DFT results

1. Mg3Y3CuSi2 [P-62m]: PET-OMat-S (machine-learned potential) lowest q = 0 optical phonon frequency ν_opt (minus sign if imaginary) 121.9 cm-1
2. MgZn2SSe2 [I-4m2]: HSE06 calculated bandgap energy 3.06 eV
3. Al2GaP3 [R3]: PBEsol static k value 11.2
4. CoGe2 [Fm-3m]: r2SCAN atomic volume 14.6 Å³ per atom
5. Ir5Al3 [Cmmm], with the lattice vectors of Pt5Al3: r2SCAN calculated bandgap energy 0.00 eV
6. K3MoO3F3 [R3]: PBEsol formation energy from the elements -2.50 eV/atom
7. HfTi2InC [P4/mmm]: SOGGA (remark: without LO-TO splitting) highest Γ-point phonon frequency 650 cm-1
8. CaZn3Ge [P4mm]: PBEsol DOS near EF (about ±0.2 eV) 0.251 states/eV per atom, modulus of rigidity (Hill average) 48.33 GPa, polycrystalline Young's modulus (Hill) 117.0 GPa, stiffness matrix element C11 139.6 GPa, stiffness matrix element C12 16.28 GPa, stiffness matrix element C13 38.94 GPa